Simulation summary

Mo3NbW (R3m, No. 160) by DFT (PBEsol) → in-plane ρ0 × λ (⊥ c) 8.184 10⁻¹⁶ Ω m², ρλ figure of merit for c-axis transport 7.174 10⁻¹⁶ Ω m², ν (Hill average) 0.303, polycrystalline longitudinal elastic wave velocity vl 6.039 km s⁻¹, shear sound speed (polycrystalline) 3.211 km s⁻¹, elastic Debye temperature θD 425.9 K
AlCuCaBa (R3m, No. 160), fixed BaCaCuGa cell by DFT (r2SCAN) → in-plane ρ0 × λ (⊥ c) 23.09 10⁻¹⁶ Ω m², ρλ figure of merit for c-axis transport 27.06 10⁻¹⁶ Ω m²
V3Pd2 (I4/mmm) by DFT (PBEsol) → in-plane ρ0 × λ (⊥ c) 7.684 10⁻¹⁶ Ω m², ρλ figure of merit for c-axis transport 17.93 10⁻¹⁶ Ω m², ν (Hill average) 0.359, polycrystalline longitudinal elastic wave velocity vl 5.629 km s⁻¹, shear sound speed (polycrystalline) 2.637 km s⁻¹, elastic Debye temperature θD 370.2 K
BaAuSi (P-6m2) by DFT (r2SCAN) → in-plane ρ0 × λ (⊥ c) 12.24 10⁻¹⁶ Ω m², ρλ figure of merit for c-axis transport 79.18 10⁻¹⁶ Ω m²
RhCuLaGe2 (I-4m2, No. 119) by DFT (PBEsol) → in-plane ρ0 × λ (⊥ c) 13.77 10⁻¹⁶ Ω m², ρλ figure of merit for c-axis transport 9.928 10⁻¹⁶ Ω m², ν (Hill average) 0.346, polycrystalline longitudinal elastic wave velocity vl 4.548 km s⁻¹, shear sound speed (polycrystalline) 2.207 km s⁻¹, elastic Debye temperature θD 281.5 K
TiHfCN (R3m, No. 160), fixed VTiCN cell by DFT (r2SCAN) → in-plane ρ0 × λ (⊥ c) 8.757 10⁻¹⁶ Ω m², ρλ figure of merit for c-axis transport 8.290 10⁻¹⁶ Ω m²
GaNi2Sb (P-6m2, No. 187) by DFT (r2SCAN) → in-plane ρ0 × λ (⊥ c) 6.992 10⁻¹⁶ Ω m², ρλ figure of merit for c-axis transport 15.60 10⁻¹⁶ Ω m²
RhMg2 (P-3m1, No. 164) by DFT (PBEsol) → in-plane ρ0 × λ (⊥ c) 11.62 10⁻¹⁶ Ω m², ρλ figure of merit for c-axis transport 12.52 10⁻¹⁶ Ω m², ν (Hill average) 0.343, polycrystalline longitudinal elastic wave velocity vl 4.996 km s⁻¹, shear sound speed (polycrystalline) 2.443 km s⁻¹, elastic Debye temperature θD 323.0 K
IrW (I4_1/amd, No. 141) by DFT (PBEsol) → in-plane ρ0 × λ (⊥ c) 8.163 10⁻¹⁶ Ω m², ρλ figure of merit for c-axis transport 5.684 10⁻¹⁶ Ω m²
Ir2Ru (I4/mmm, No. 139), fixed RuPt2 cell by DFT (PBEsol) → in-plane ρ0 × λ (⊥ c) 4.276 10⁻¹⁶ Ω m², ρλ figure of merit for c-axis transport 5.916 10⁻¹⁶ Ω m²
AlRhW2 (I4/mmm, No. 139) by DFT (r2SCAN) → in-plane ρ0 × λ (⊥ c) 7.515 10⁻¹⁶ Ω m², ρλ figure of merit for c-axis transport 11.34 10⁻¹⁶ Ω m²
Mo, uniaxial [001] strain of +3%, laterally clamped by DFT (LDA) → in-plane ρ0 × λ (⊥ c) 6.215 10⁻¹⁶ Ω m², ρλ figure of merit for c-axis transport 6.301 10⁻¹⁶ Ω m²